Simulation summary

* Zr3TiS8 (R-3m): SevenNet-0 (machine-learned potential) ω_max(Γ) of the simulation cell 322.0 cm⁻¹
* tetragonal Y3Zn2Ga intermetallic (P4/mmm): r2SCAN+SOC ΔEf -0.50 eV per atom
* cubic Pt4AlGa3Ge4 (platinum aluminum gallium germanide) (P-43m), [001] axis strained uniaxially by +2%: DFT (PBEsol) wavenumber of the lowest-lying optical phonon at the Brillouin zone centre (negative if imaginary) 80.36 cm⁻¹
* trigonal Be3Hg2ZnSe6 (beryllium mercury zinc selenide) (P3m1): r2SCAN meta-GGA theoretical VBM–CBM gap 0.36 eV